Simulation summary

| Formula | Symmetry | Functional | Remark | Maximum zone-center phonon frequency (no LO-TO splitting) [1/cm] |
|---|---|---|---|---|
| Co-Pt-Ni-Al compound CoPtNi₂Al₄ | P4mm, No. 99 | r²SCAN | without LO-TO splitting | 398 |